According to MACE-MPA-0 (machine-learned potential), La4Zr3O12 (lanthanum zirconium oxide) [R-3] (+3% shear, axes [11-20] and [0001]) has an E_strained − E_unstrained of 2.803 meV atom⁻¹ and a tangential stress of 2.116 GPa. At the MACE-MPA-0 (machine-learned potential) level, Nb2Si3C5 [P3m1] shows a formation energy from the elements of -0.08 eV per atom. According to DFT (PBEsol), YLuSi2O7 [C2/c] has a volume of 12.8 A^3/atom. At the r2SCAN meta-GGA level, RuIrO4 (ruthenium iridium oxide) [P21/c] ((001)-plane biaxial strain: -4.5%) shows a N(E) within ~0.4 eV of EF of 0.529 states/eV per atom, an E_strained − E_unstrained of 66.96 meV atom⁻¹ and an average of the two in-plane principal stresses (tension taken as positive) of -24.85 GPa.